RbIBr6 in P-1 by DFT-HSE06 -> calculated E_g (direct) 2.838 eV